{"compound": "cubic silicon (Si)", "space_group": "No. 227", "system": "under [110] uniaxial compressive stress", "method": "DFT (r2SCAN)", "remark": "on a k-mesh that may miss the band edges", "calculated E_g under 10% compression [eV]": 0.00, "calculated E_g under 12% compression [eV]": 0.00, "calculated E_g under 14% compression [eV]": 0.00, "calculated E_g under 15% compression [eV]": 0.00, "calculated E_g under 16% compression [eV]": 0.00}
{"compound": "aluminum nitride (AlN)", "space_group": "No. 186", "system": "periodically ordered alloy containing 1 Cd_Al per 8 Al lattice sites, B4 parent lattice, cell formula Al7CdN8, cell symmetry P3m1, total charge 0, shear plane (10-10), shear direction [-12-10], all other stresses zero", "method": "DFT (r2SCAN)", "remark": "on a coarse k-mesh that may miss the band edges", "E_g at the highest stress reached in r2SCAN (highest filled to lowest empty state, 0 if the impurity supplies carriers) [eV]": 0.00}
{"compound": "GaN", "space_group": "P63mc", "system": "ordered alloy with In on 1 of 6 Ga sites, wurtzite structure, neutral Ga5InN6 cell of symmetry P31m, in shear on (10-10) along [-12-10], other stresses relaxed", "method": "DFT (r2SCAN)", "remark": "on a k-mesh that may miss the band edges", "calculated band gap at 17.5% shear strain (highest occupied to lowest unoccupied level, zero if the dopant adds carriers) [eV]": 1.25, "calculated band gap at 21% shear strain (highest occupied to lowest unoccupied level, zero if the dopant adds carriers) [eV]": 1.19, "calculated band gap at 24.5% shear strain (highest occupied to lowest unoccupied level, zero if the dopant adds carriers) [eV]": 1.15, "calculated band gap at 28% shear strain (highest occupied to lowest unoccupied level, zero if the dopant adds carriers) [eV]": 1.14, "calculated band gap at 31.5% shear strain (highest occupied to lowest unoccupied level, zero if the dopant adds carriers) [eV]": 1.15}
{"compound": "the Σ11 (441)/(-2-25)[1-10] asymmetric tilt grain boundary in rock-salt MgO", "method": "DFT (r2SCAN)", "remark": "from thin grains and few k-points, so it can be tenths of an eV off; the two grains' band edges are offset, which narrows the gap", "calculated band gap [eV]": 2.81}
{"compound": "cubic indium phosphide (InP)", "space_group": "No. 216", "system": "tensile loading in the [210] direction, uniaxial stress state", "method": "HSE06 on r²SCAN geometries", "remark": "on a coarse k-mesh that may miss the band edges", "bandgap at the r2SCAN peak stress [eV]": 0.25}
{"compound": "cubic carbon (C)", "space_group": "No. 227", "system": "tensile loading in the [211] direction, uniaxial stress state", "method": "HSE06 on r²SCAN geometries", "remark": "on a coarse k-mesh that may miss the band edges", "bandgap at the r2SCAN peak stress [eV]": 2.65}
{"compound": "cubic germanium (Ge)", "space_group": "No. 227", "system": "[111] tensile test at a constant confining pressure of 8 GPa, other stresses relaxed, stress and strain measured from the hydrostatically compressed state", "method": "HSE06 on r²SCAN geometries", "remark": "on a coarse k-mesh that may miss the band edges", "bandgap at the r2SCAN peak stress [eV]": 0.00}
{"compound": "cubic gallium arsenide (GaAs)", "space_group": "No. 216", "system": "sheared along [100] on (001), cell otherwise free to relax", "method": "DFT (r2SCAN)", "remark": "on a k-mesh that may miss the band edges", "calculated E_g at 17.5% strain in shear [eV]": 0.00, "calculated E_g at 21% strain in shear [eV]": 0.00, "calculated E_g at 24.5% strain in shear [eV]": 0.00, "calculated E_g at 28% strain in shear [eV]": 0.00, "calculated E_g at 29.9% strain in shear [eV]": 0.00, "calculated E_g at 31.5% strain in shear [eV]": 0.00}